H/Ge(100)-(2×1) with H-Ge-Ge-H dimers, etch step (*Ge)2(*GeH)Ge(CH3) + HF(g) → (*Ge)2GeF(CH3) + *GeH2 (HF breaking the Ge-Ge dimer bond), 1.28 nm² cell by RPBE//r²SCAN+rVV10 (remark: not checked against measurements) -> energy change on adsorption of the intact reactant (negative if bound) -0.01 eV, product energy minus the sum of the isolated reactant energies 0.11 eV